Calculated properties

With ωB97M-V//r2SCAN+rVV10, we obtain for the etch step (*O)2SiF(OH) + HF(g) + NH3(g) → (*O)2SiF2 + H2O(g) + NH3(g) (HF replacing OH, with NH3 as the proton's relay) on amorphous SiO2 with an OH coverage of 4.1 nm⁻² (starting geometry around one Si atom: Si-F bond of 1.59 Å, Si-O bonds of 1.59, 1.61 and 1.63 Å, in a cell of 1.45 nm²) (remark: r2SCAN+rVV10 missed its lab check on barriers; a higher saddle may lie on the way; a lower path may exist; one patch of a glass that a learned potential made; one site of one small amorphous model; the products lie above the transition state; the reference surface relaxed to a lower form; the saddle covers only a later part of the step; the surface is metastable, as it has a lower form) a reaction barrier with respect to the adsorbed reactant of 0.54 eV, a transition state energy with respect to the separated reactants of -0.95 eV and an effective barrier including desorption, defined as the largest rise from any state to a later state of 1.22 eV.

Calculations on the etch step (*Si)(*SiH)2SiH + F2(g) → (*Si)(*SiH)SiHF + *SiHF (F2 breaking the Si-Si chain bond) on hydrogen-terminated silicon (110) with one Si-H bond per top-layer atom (computational cell spanning 1.25 nm² in the surface plane) with r2SCAN+rVV10 (remark: this method missed its lab check on barriers; a lower path may exist; for an etchant aimed at that atom, though a free one may go elsewhere; no saddle was found) yield an activation energy E_a referenced to the path's starting point of 0.00 eV.

Calculations on the etch step (*Ge)2GeI2 + I(g) → (*Ge)GeI3 + *Ge• (I• breaking the Ge-Ge back bond; once the site has reacted with 1 HI) on Ge(111) with one H bonded to every outermost Ge atom (simulation cell with a 1.25 nm² cross-section parallel to the surface) with RPBE//r2SCAN+rVV10 (remark: r2SCAN+rVV10 missed its lab check on barriers; its electronic state is in doubt; semilocal DFT tends to lower or remove radicals' barriers) yield a reaction barrier with respect to the adsorbed reactant of 0.37 eV and an E_a,rev of 0.65 eV.